With r2SCAN meta-GGA, we obtain for V₂Pd₃Pt₃ [Pmmm] (in the Nb₂Pd₃Pt₃ lattice) a D(E) averaged from about 0.2 eV below to about 0.2 eV above EF of 0.844 states/eV per atom, a spin polarization near the Fermi level of 45.53 % and a highest spin moment of any atom of 1.588 Bohr magnetons.